The (11$\bar{2}$0) surface plane of HgZn$_{3}$STe$_{3}$ [P3m1] (8.5 Å slab) was studied in HSE12s, where its E$_{vac}$ − E$_{VBM}$ equals 5.76 eV.
The (11$\bar{2}$0) surface plane of In$_{3}$GaP$_{2}$Sb$_{2}$ [R3m] (6.5 Å slab) was studied in LDA, where its E$_{vac}$ − E$_{VBM}$ equals 5.13 eV.
Within HISS, the (100) surface of CdHg2Zn2Te5 [I-4m2] (6.7 Å film) is found to have an E$_{vac}$ − E$_{VBM}$ of 5.67 eV.
The (11$\bar{2}$0) surface plane of RbZnP [P6$_{3}$/mmc] (8.1 Å slab) was studied in optPBE-vdW, where its E$_{vac}$ − E$_{VBM}$ equals 3.61 eV.
The neutral point defect V$_{Po}$ in a sheet of RhPoBr (calculated in a cell of 36 atoms) was studied in r2SCAN (remark: doubtful), where its E$_{vac}$ − E$_{VBM}$ equals 5.00 eV.
The (11$\bar{2}$0) surface plane of MoAlN$_{2}$ [P3m1] (6.0 Å slab) was studied in PBEsol, where its E$_{vac}$ − E$_{VBM}$ equals 3.91 eV.
Within PBEsol, the (11$\bar{2}$0) surface plane of InAl$_{3}$N$_{2}$As$_{2}$ [P3m1] (9.1 Å slab) is found to have an E$_{vac}$ − E$_{VBM}$ of 4.80 eV.
Within LDA, the (010) surface of InAl3AsSb3 [Cm] (4.3 Å film) is found to have an E$_{vac}$ − E$_{VBM}$ of 5.36 eV.
The (11-20) surface of CdZn2S3 [R3m] (7.8 Å film) was studied in HSE06, where its E$_{vac}$ − E$_{VBM}$ equals 6.78 eV.
Within HSE06, a sheet of GeTe [P3m1] (3 layers) (remark: doubtful) is found to have an E$_{vac}$ − E$_{VBM}$ of 5.04 eV.
The (001) surface of LiYF4 [I41/a] (8.0 Å film) was studied in vdW-DF-cx, where its E$_{vac}$ − E$_{VBM}$ equals 8.67 eV.
Within r2SCAN, the (100) surface plane of GeSi$_{3}$ [P$\bar{4}$m2] (9.7-Å-thick slab passivated with hydrogen) is found to have an E$_{vac}$ − E$_{VBM}$ of 4.72 eV.
The (110) surface of Pb4SSe2Te [P4/mmm] (15.4 Å film) was studied in HSE06, where its E$_{vac}$ − E$_{VBM}$ equals 4.51 eV.
A sheet of AsSe2 [C2/m] (1 layer) was studied in HISS+SOC, where its E$_{vac}$ − E$_{VBM}$ equals 5.56 eV.
Within HSE06, the (100) surface plane of Pb$_{2}$CdSeTe$_{2}$ [C2/m] (13.0 Å slab) is found to have an E$_{vac}$ − E$_{VBM}$ of 4.96 eV.
The (11$\bar{2}$0) surface plane of NaCuBrI [P3m1] (8.7 Å slab) was studied in r2SCAN, where its E$_{vac}$ − E$_{VBM}$ equals 4.68 eV.
Within HSE06, the (110) surface plane of Cu$_{2}$HgGeS$_{2}$Se$_{2}$ [Fmm2] (8.4 Å slab) is found to have an E$_{vac}$ − E$_{VBM}$ of 5.88 eV.
Within LDA, the (100) surface plane of O'3-NaNiO$_{2}$ [C2/m] (5.0 Å slab) is found to have an E$_{vac}$ − E$_{VBM}$ of 6.79 eV.
Within r²SCAN+D3(BJ), a two-dimensional (2D) nanosheet of HgTeSe$_{2}$ [C2/m] (N = 5 layers) is found to have an E$_{vac}$ − E$_{VBM}$ of 5.20 eV.
The (110) surface plane of Cu$_{2}$SiS$_{3}$ [Cmc2$_{1}$] (5.4 Å slab) was studied in HISS, where its E$_{vac}$ − E$_{VBM}$ equals 6.55 eV.
The (010) surface of Sr2AlGeAs [P21/m] (12.8 Å film) was studied in HISS, where its E$_{vac}$ − E$_{VBM}$ equals 3.54 eV.
Within r²SCAN+rVV10, a two-dimensional (2D) nanosheet of CdI2-type SiS$_{2}$ [P$\bar{3}$m1] (N = 2 layers) is found to have an E$_{vac}$ − E$_{VBM}$ of 6.76 eV.
The (010) surface plane of Rb$_{3}$Li$_{2}$I$_{5}$ [Immm] (12.2 Å slab) was studied in r²SCAN+D3(BJ)-ATM, where its E$_{vac}$ − E$_{VBM}$ equals 5.57 eV.
Within vdW-DF2, Sb substituting for Se in a sheet of Mg2SeI2 (1 in 7) is found to have an E$_{vac}$ − E$_{VBM}$ of 5.85 eV.
Within r²SCAN-L, a two-dimensional (2D) nanosheet of Hf$_{2}$S$_{3}$Te [C2/m] (1L) (remark: doubtful) is found to have an E$_{vac}$ − E$_{VBM}$ of 5.17 eV.
Within WC, the (11-20) surface of HgGeSe [P3m1] (9.8 Å film) is found to have an E$_{vac}$ − E$_{VBM}$ of 4.57 eV.
Within rev-vdW-DF2, a two-dimensional (2D) nanosheet of MgBi$_{2}$Te$_{4}$ [R$\bar{3}$m] (1L) is found to have an E$_{vac}$ − E$_{VBM}$ of 5.36 eV.
Within MGGAC, the (010) surface plane of BeZn$_{2}$S$_{3}$ [Imm2] (5.5 Å slab) is found to have an E$_{vac}$ − E$_{VBM}$ of 6.35 eV.
A two-dimensional (2D) nanosheet of Sb$_{2}$S$_{3}$ [P2$_{1}$/m] (1L) was studied in EV93, where its E$_{vac}$ − E$_{VBM}$ equals 4.73 eV.
The (100) surface plane of Tl$_{2}$HSBr [P2$_{1}$/m] (18.0 Å slab) was studied in PBEsol, where its E$_{vac}$ − E$_{VBM}$ equals 4.83 eV.
The (100) surface plane of SrCuSeF [P4/nmm] (6.0 Å slab) was studied in HSE06, where its E$_{vac}$ − E$_{VBM}$ equals 3.87 eV.
The (001) surface plane of K$_{2}$HgSnSe$_{4}$ [I$\bar{4}$2m] (10.4 Å slab) was studied in HISS, where its E$_{vac}$ − E$_{VBM}$ equals 6.21 eV.